Calculated properties

reactant-side complex in the gas-phase protolytic ligand exchange ReCl₅ + (CH₃)₂NNH₂ → Re(CH₃N(CH₃)NH)Cl₄ + HCl, total spin 1 by PW6B95-D3(BJ)//ωB97X-D3(BJ) (remark: not checked against measurements; strong spin-orbit coupling is left out) → enthalpy minus the summed enthalpies of the isolated reactants, all at 298 K -118.4 kJ/mol
the reactant complex of the gas-phase oxidative addition IrH(PF3)3 + HI → IrH2I(PF3)3, singlet by ωB97M-V//ωB97X-D3(BJ) (remark: not checked against measurements) → enthalpy minus the summed enthalpies of the isolated reactants, all at 298 K -53.4 kJ/mol
the reactant complex of the gas-phase ligand exchange TaHI4 + AlH3 → TaH2I3 + AlH2I, singlet by r2SCAN-D4//ωB97X-D3(BJ) (remark: not checked against measurements) → enthalpy minus the summed enthalpies of the isolated reactants, all at 298 K -125.4 kJ/mol
product complex of the gas-phase reaction Ru(C2H5)Cp(CO)2 + Si(OH)3(Si(OH)3) → Ru(Si(OH)3)(C2H5)(CO)2 + Si(OH)3(cyclo[CHCHCHCHCH]), singlet; second reactant: a molecular model of an oxygen vacancy, which is an Si-Si bond; surface modeled: silica by r2SCAN-D4//ωB97X-D3(BJ) (remark: not checked against measurements) → enthalpy minus the summed enthalpies of the isolated reactants, all at 298 K -36.0 kJ/mol
pre-reaction complex of the gas-phase ligand exchange MoF₅ + SiH₃N(CH₃)₂ → Mo(N(CH₃)₂)F₄ + SiH₃F, spin-1/2 state by PBE0-D3(BJ)//ωB97X-D3(BJ) (remark: not checked against measurements) → enthalpy minus the summed enthalpies of the isolated reactants, all at 298 K -118.8 kJ/mol